HSE06 hybrid DFT predicts that orthorhombic Zr2MgAl (space group Pmmm) (constrained to the Zr2ZnAl lattice) has a computed VBM–CBM gap of 0.0 eV.
WC predicts that orthorhombic CdZn3S2Se2 (space group Amm2) has a computed VBM–CBM gap of 1.0 eV.
PBEsol+DMFT predicts that tetragonal LaNiSb2 (space group P4/nmm) has a computed VBM–CBM gap of 0.0 eV.
PBE0 gives orthorhombic CuBSSe (space group I2_12_12_1) a computed VBM–CBM gap of 3.3 eV.
LAK predicts that rock-salt LaO (space group Fm-3m) (+3% biaxial strain in the (001) plane) has a computed VBM–CBM gap of 0.0 eV. As measured, unstrained LaO (NaCl type, Fm-3m) has a band gap of 0 eV (metallic, no gap).
DFT (PBEsol) gives cubic Hf4N (space group Pm-3m) (-2.25% uniaxial deformation along [001], cell otherwise fixed) a computed VBM–CBM gap of 0.0 eV.
r2SCAN meta-GGA gives tetragonal Cu2ZnO4 (space group I4_1/amd) a computed VBM–CBM gap of 0.7 eV.
QSGW predicts that trigonal LiInTe2 (lithium indium ditelluride) (space group P-3m1) (+1.5% axial strain in the [11-20] direction) has a computed VBM–CBM gap of 1.0 eV. As measured, unstrained LiInTe2 (tetragonal, I-42d) has a band gap of 1.5 eV (direct).
rev-vdW-DF2 gives monoclinic HfSnS3Se (space group Cm) a computed VBM–CBM gap of 0.5 eV.
HSE06+D3(BJ) gives hexagonal ordered VSe1.5Te0.5 (space group P-6m2) (constrained to the Mo2Se3Te lattice) a computed VBM–CBM gap of 0.0 eV.
PBE0 gives orthorhombic HgBe3S2Se2 (space group Pmm2) a computed VBM–CBM gap of 3.1 eV.
r²SCAN+SOC gives triclinic NaBr3 (sodium tribromide) (space group P-1) a computed VBM–CBM gap of 1.9 eV.
r²SCAN+SOC gives monoclinic La2In3Sn (space group Cm) a computed VBM–CBM gap of 0.0 eV.
HSE06 hybrid DFT gives cubic KTaO3 (potassium metatantalate) (space group Pm-3m) a computed VBM–CBM gap of 3.1 eV. Measurements on it find a band gap of 3.5 eV (perovskite, approximate).
HSE06 hybrid DFT gives orthorhombic Sr2Ag2PSb (space group Amm2) (remark: doubtful) a computed VBM–CBM gap of 0.2 eV.
TM predicts that PtRh2 (space group Cmcm) has a computed VBM–CBM gap of 0.0 eV.
DFT-LDA gives Co2Fe3 (space group C2/m) (-1.2% biaxial strain in the (001) plane) a computed VBM–CBM gap of 0.0 eV.
HISS gives trigonal La2AgIn3 (space group P3m1) (pressurized to 1.5 GPa) a computed VBM–CBM gap of 0.0 eV.
HSE06 hybrid DFT gives tetragonal LiZrIn6 (space group P4/mmm) a computed VBM–CBM gap of 0.0 eV.
HSE06 hybrid DFT predicts that trigonal CsKZrF6 (space group P312) has a computed VBM–CBM gap of 8.9 eV.
TM predicts that rhombohedral Sb3AlPAs3 (space group R3m) (remark: doubtful: it relaxed to a cell whose proportions differ from the given one's by over 8%) has a computed VBM–CBM gap of 0.1 eV.
DFT (PBEsol) predicts that tetragonal Mg2CdZnS4 (space group P-42m) has a computed VBM–CBM gap of 2.3 eV.
r2SCAN meta-GGA predicts that HfZrW2Ge2 (space group I4mm) (on the lattice of HfZrV2Ge2) has a computed VBM–CBM gap of 0.0 eV.
r²SCAN+rVV10 predicts that orthorhombic NaLiPd3O4 (space group Imm2) has a computed VBM–CBM gap of 0.6 eV.